tetragonal C2Ga4SSe in I-4, No. 82 by PBEsol (remark: doubtful: two programs disagree under PBEsol) -> effective mass of electrons 0.30 m_e
InGaNBi in P3m1 by HSE12s -> calculated bandgap 0.00 eV